{"compound": "As2 K4 Zn1", "space_group": "R-3m", "method": "HSE06+D3", "magnetization M [μB per atom]": 0.00}
{"compound": "Ag1 Ba1 La1 Se3", "space_group": "Cmcm", "method": "r2SCAN+rVV10", "magnetization M [μB per atom]": 0.00}
{"compound": "Ca1 Ge1 N2", "space_group": "R-3m", "method": "r2SCAN", "magnetization M [μB per atom]": 0.00}
{"compound": "Ga1 O56 Y15 Zr16", "space_group": "R-3m", "method": "r2SCAN", "magnetization M [μB per atom]": 0.00}
{"compound": "Cd1 Ge16 Hf15", "space_group": "Cm", "method": "r2SCAN", "magnetization M [μB per atom]": 0.00}
{"compound": "Fe38O39", "space_group": "P-1", "method": "r2SCAN+U", "magnetization M [μB per atom]": 0.00}
{"compound": "Bi8 O28 Pt1 Si7", "space_group": "P1", "method": "r2SCAN", "remark": "the magnetic order is undecided", "magnetization M [μB per atom]": 0.05}
{"compound": "ErPt2Si", "space_group": "Pnma", "method": "r2SCAN", "remark": "4f moments left out", "magnetization M [μB per atom]": 0.00}
{"compound": "Na2UTiO6", "space_group": "R3", "method": "HSEsol", "magnetization M [μB per atom]": 0.00}
{"compound": "Ba2Ca2P2O", "space_group": "I4/mmm", "method": "r2SCAN+rVV10", "magnetization M [μB per atom]": 0.00}
{"compound": "Cu5 Ge2", "space_group": "Cmcm", "method": "revTPSS", "magnetization M [μB per atom]": 0.00}
{"compound": "B3 Mo3 Ru1", "space_group": "Cmcm", "method": "r2SCAN", "remark": "the magnetic order is undecided", "magnetization M [μB per atom]": 0.00}